DFT results

Compound, Space group, System, Method, Remark, Result
Bi3Sb3SeTe8, P1, "neutral Sb-on-Bi antisite (site 2 of 3), 30-atom cell", PBE+D3(BJ), -, mean outward relaxation of the nearest neighbours around the defect -0.053 Å; largest displacement of a host atom 0.074 Å
silver tin diselenide, "R-3m, #166", "neutral Sn-site vacancy, 28 atoms per supercell", PBE, -, mean outward relaxation of the nearest neighbours around the defect 0.150 Å; largest displacement of a host atom 0.171 Å
SnSiO4, "Pc, #7", "neutral O-site vacancy (site 2 of 4), 24 atoms per supercell", r²SCAN, -, mean outward relaxation of the nearest neighbours around the defect -0.218 Å
ScPb2NbO6, "Amm2, #38", "neutral Pb-site vacancy, 30 atoms per supercell", PBE, -, mean outward relaxation of the nearest neighbours around the defect 0.256 Å; largest displacement of a host atom 0.413 Å
Mo4SSeTe6, "Pm, #6", "neutral Te-site vacancy (site 4 of 6), 24 atoms per supercell", rev-vdW-DF2, -, mean outward relaxation of the nearest neighbours around the defect -0.093 Å; largest displacement of a host atom 0.131 Å
Mo6PtAl, "Pm-3, #200", "neutral antisite Pt on the Al sublattice, 32 atoms per supercell", PBEsol, -, mean outward relaxation of the nearest neighbours around the defect 0.021 Å; largest displacement of a host atom 0.021 Å
Ga3AlSb4, "R3m, #160", "neutral Ga-site vacancy (site 1 of 3), 32 atoms per supercell", LDA, -, mean outward relaxation of the nearest neighbours around the defect -0.303 Å; largest displacement of a host atom 0.404 Å
aluminum antimonide, "P3m1, #156", "neutral Al-site vacancy, 36-atom supercell at +0.8% (0001) epitaxial strain", PBEsol, -, mean outward relaxation of the nearest neighbours around the defect -0.261 Å; largest displacement of a host atom 0.359 Å
TiSnS2Se2, "P3m1, #156", "neutral Se-site vacancy (next to 3 Ti), 24 atoms per supercell", r2SCAN+D3(BJ), -, mean outward relaxation of the nearest neighbours around the defect 0.258 Å; largest displacement of a host atom 0.290 Å
CsSr2AsCl2, "P-6m2, #187", "neutral As-site vacancy, 24 atoms per supercell", PBEsol, -, mean outward relaxation of the nearest neighbours around the defect 0.066 Å; largest displacement of a host atom 0.157 Å
Mg2HgZn2Te5, Cm, "neutral Te vacancy (site 4 of 5), 30-atom cell", PBE, -, mean outward relaxation of the nearest neighbours around the defect 0.029 Å; largest displacement of a host atom 1.204 Å
Rh2Al5, "P6_3/mmc, #194", "neutral Al-site vacancy (next to 8 Al and 4 Rh), 28 atoms per supercell", PBEsol, -, mean outward relaxation of the nearest neighbours around the defect -0.046 Å; largest displacement of a host atom 0.129 Å
Nb3AlC2, P63/mmc, "neutral Al vacancy, 48-atom cell", r²SCAN, -, mean outward relaxation of the nearest neighbours around the defect -0.010 Å; largest displacement of a host atom 0.079 Å
Ge3Si3N8, "R-3m, #166", "neutral N-site vacancy (next to 1 Ge and 3 Si), 28 atoms per supercell", PBEsol, -, mean outward relaxation of the nearest neighbours around the defect 0.014 Å; largest displacement of a host atom 0.130 Å
KLiBi2O6, "R3, #146", "neutral antisite Li on the Bi sublattice (site 2 of 2), 30 atoms per supercell", PBEsol, -, mean outward relaxation of the nearest neighbours around the defect -0.356 Å; largest displacement of a host atom 1.537 Å
Sn3Ge2SiN8, "Pm, #6", "neutral Sn-site vacancy (site 1 of 3), 28 atoms per supercell", r²SCAN, -, mean outward relaxation of the nearest neighbours around the defect 0.099 Å; largest displacement of a host atom 0.402 Å
tungsten diarsenide, "C2/m, #12", "neutral As-site vacancy (6-fold site), 36 atoms per supercell", PBE, -, mean outward relaxation of the nearest neighbours around the defect -0.046 Å; largest displacement of a host atom 0.225 Å
TaSi4C5, P3m1, "neutral Si-on-Ta antisite, 40-atom cell", PBEsol, -, mean outward relaxation of the nearest neighbours around the defect -0.151 Å; largest displacement of a host atom 0.205 Å
HfTiSO, "P3m1, #156", "neutral antisite Ti on the Hf sublattice, 36 atoms per supercell", PBEsol, -, mean outward relaxation of the nearest neighbours around the defect -0.021 Å; largest displacement of a host atom 0.048 Å
AlGaP2, "P4/mmm, #123", "neutral antisite Al on the P sublattice (next to 4 Al and 2 Ga), 32 atoms per supercell", PBEsol, -, mean outward relaxation of the nearest neighbours around the defect 0.171 Å; largest displacement of a host atom 0.186 Å
Sn3Si3N8, "P-6, #174", "neutral N-site vacancy (next to 3 Sn), 28 atoms per supercell", r²SCAN, doubtful: the cell's symmetry or starting geometry may have kept it from a lower structure, mean outward relaxation of the nearest neighbours around the defect -0.154 Å; largest displacement of a host atom 0.159 Å
γ-titanium aluminide, "P4/mmm, #123", "neutral antisite Ti on the Al sublattice, 32 atoms per supercell", PBE, -, mean outward relaxation of the nearest neighbours around the defect -0.016 Å; largest displacement of a host atom 0.032 Å
TiWN, P3m1, "neutral W vacancy, 27-atom cell", PBEsol, -, mean outward relaxation of the nearest neighbours around the defect 0.028 Å; largest displacement of a host atom 0.064 Å
aluminium selenide, "Cc, #9", "neutral Se-site vacancy (site 3 of 3), 30 atoms per supercell", r²SCAN, -, mean outward relaxation of the nearest neighbours around the defect 0.090 Å; largest displacement of a host atom 1.221 Å